{"formula": "cubic Cd₃ZnSe₄", "sg": "P4̄3m", "xc": "r2SCAN+rVV10", "phononic thermal conductivity κ_ph parallel to the crystallographic a axis at room temperature from the BTE at the r2SCAN level [W/(m·K)]": 4.99, "lattice thermal conductivity along the b axis at room temperature (BTE, r2SCAN) [W/(m·K)]": 4.99, "lattice thermal conductivity along the c axis at room temperature (BTE, r2SCAN) [W/(m·K)]": 4.99, "phonon MFP at 50% of cumulative κ_L at room temperature from the Boltzmann transport equation with r2SCAN [nm]": 104.6, "average lattice thermal conductivity κ_L at room temperature without isotope scattering (Boltzmann transport equation, r2SCAN) [W/(m·K)]": 5.06, "Γ_4ph/Γ_total of heat-carrying phonons (r2SCAN+vdW, 300 K) [%]": 27.6}
{"formula": "tetragonal Ag₂CdSiSe₄", "sg": "I4̄2m", "xc": "Boltzmann equation in r2SCAN", "mean relative phonon linewidth at room temperature (BTE, r2SCAN) [%]": 8.00}
{"formula": "InB3O6", "sg": "Pca21", "xc": "HSE06", "calculated energy band gap [eV]": 3.93}
{"formula": "Y3ScO6", "sg": "Ia-3", "case": "temperature: 600", "xc": "r2SCAN", "maximum directional lattice thermal conductivity at 600 K from the Boltzmann transport equation with r2SCAN [W/(m·K)]": 4.49, "average lattice thermal conductivity κ_L at 600 K without isotope scattering (Boltzmann transport equation, r2SCAN) [W/(m·K)]": 4.50, "4ph scattering rate Γ_4ph normalised by the total rate for heat-carrying modes at 600 K (BTE with r2SCAN force constants) [%]": 3.9, "phonon MFP at 50% of cumulative κ_L at 600 K from the Boltzmann transport equation with r2SCAN [nm]": 30.7, "phononic thermal conductivity κ_ph parallel to the crystallographic a axis at 600 K from the BTE at the r2SCAN level [W/(m·K)]": 4.49, "lattice thermal conductivity along the b axis at 600 K (BTE, r2SCAN) [W/(m·K)]": 4.49}
{"formula": "tetragonal AgCd₂GaTe₄", "sg": "I4̄2m", "xc": "HSE06", "N_v*K* (electrons, HSE06)": 0.9, "HSE06 electron effective mass along the lightest direction [mₑ]": 0.10, "effective mass m* of electrons along the axis of largest mass from the HSE06 hybrid functional [mₑ]": 0.10, "smallest HSE06-calculated vertical energy difference between the electron band and the next band near the CB edge [eV]": 1.47, "assured HSE06 conduction-band complexity factor": 0.9, "assured electron DOS mass m_de calculated with the HSE06 hybrid functional [mₑ]": 0.10}
{"formula": "orthorhombic LiSrSb", "sg": "Pnma", "xc": "G0W0 from r2SCAN, with spin-orbit coupling where it matters, averaged at 300 K, over all directions", "average hole effective mass (G0W0) [mₑ]": 0.335}
{"formula": "monoclinic indium orthoniobate", "sg": "P2/c", "case": "gap: HSE06, wavelength: 589, thickness: 500", "xc": "r2SCAN with independent particles and HSE06's gap", "polarization anisotropy of the absorption onset [eV]": 0.10, "absorption coefficient at 589 nm [per μm]": 0.00, "maximum theoretical power conversion efficiency (PCE) of a solar absorber layer 500 nm thick [%]": 0.0, "ion-clamped dielectric constant within the independent-particle approximation (IPA)": 4.54, "constringence": 29.9}
{"formula": "TiV2O4", "sg": "Cmmm", "xc": "r2SCAN+U", "mean atomic volume [Å^3/atom]": 11.1}
{"formula": "orthorhombic nickel(II) selenate", "sg": "Cmcm", "xc": "Meep, on r2SCAN+U with the gap of HSE06", "wire grid polarizer contrast ratio at 248 nm [dB]": 0.4, "wire-grid polarizer transmittance at 248 nm [%]": 99}
{"formula": "monoclinic Na₂ZrTe₃", "sg": "C2/m", "case": "temperature: 300, mass of: Zr, mass: 12.0", "xc": "Boltzmann equation in the hybrid HSE06, with Zr's mass set to 12", "coherence fraction κ_C/κ_L at room temperature (HSE06 phonon BTE, one element's mass changed) [%]": 26.06, "4ph share of the total scattering rate of heat-carrying phonons at room temperature (HSE06 phonon BTE, mass substitution on one element) [%]": 17.4, "50% heat accumulation mean free path Λ_50 at room temperature from the Boltzmann transport equation (HSE06, mass substitution on one element) [nm]": 9.3, "a-axis phonon thermal conductivity κ_ph at room temperature from HSE06 Boltzmann transport with one element's mass artificially changed [W/(m·K)]": 1.14, "BTE-calculated LTC along the b axis at room temperature using the HSE06 hybrid functional with one element assigned a different mass [W/(m·K)]": 1.02, "lattice thermal conductivity along the c axis at room temperature (BTE, HSE06) with the atomic mass of one element altered [W/(m·K)]": 0.70}
{"formula": "orthorhombic TaNbMo", "sg": "Fmm2", "xc": "r2SCAN+rVV10", "mass per unit volume [g/cc]": 12.04, "energy relative to competing phases [meV atom⁻¹]": 68, "energy of cohesion [eV per atom]": 7.11, "DOS at the Fermi level [per eV per atom]": 0.85}
{"formula": "tetragonal ScHf₂Sb", "sg": "P4₂/mmc", "xc": "PBEsol", "mean atomic volume [Å^3/atom]": 21.1}